DFT results

slab model of the orthorhombic Pca21 ZrO2 (001) surface (free-standing, 6 cation layers), polar axis [001], 2 HF added to each side of the 27 Å² surface cell, positive and negative refer to the as-cut polarization | LDA on r2SCAN+rVV10 geometries (remark: not checked against measurements; the film left that phase as it relaxed, and what it became depends on the search) | excess energy per surface area (mean of both faces, relative to the crystal and free HF at 0 K) -1.280 J/m² | energy relative to the bulk monoclinic (P21/c) phase and free HF at 0 K -315.3 meV per cation
slab model of the orthorhombic Pca21 HfO2 (011) surface (free-standing, 8 cation layers), P ∥ c, 1 × (O → 2 F) per face, 37 Å² cell | one-shot HSE06 on r2SCAN+rVV10 orbitals and geometries (remark: not checked against measurements; includes the effect of the field from its faces' net charge; it may have no barrier to the lower form; only metastable) | excess energy per surface area (mean of both faces, relative to the crystal and free HF and H2O at 0 K) 0.472 J/m² | energy relative to the bulk monoclinic (P21/c) phase and free HF and H2O at 0 K 208.6 meV per cation
slab model of the orthorhombic Pca21 Hf0.5Zr0.5O2 (001) surface (free-standing, 4 cation layers), after uptake of 2 H2O on each of the two surfaces of a 26 Å² cell, polar axis [001], Hf and Zr occupying alternate planes, face polarity assigned from the original cut | PBEsol on r2SCAN+rVV10 geometries (remark: not checked against measurements; the film left that phase as it relaxed, and what it became depends on the search) | excess energy per surface area (mean of both faces, relative to the crystal and free H2O at 0 K) -0.229 J/m² | energy relative to the bulk monoclinic (P21/c) phase and free H2O at 0 K -38.7 meV per cation
free-standing wurtzite (P6_3mc) AlN(0001) slab with 6 cation layers, 2×2 supercell, 2 F⁻ adsorbed on the positive surface and as many H⁺ on the negative surface per 33 Å² cell | r2SCAN+rVV10 (remark: not checked against measurements; includes the effect of the field from its faces' net charge) | excess energy per surface area (mean of both faces, relative to the crystal and free HF at 0 K) 0.943 J/m² | energy relative to the bulk wurtzite (P63mc) phase and free HF at 0 K 163.5 meV per cation | energy change from the bare film (per pair of charges put on the faces, taking up HF, negative if favorable) -6.363 eV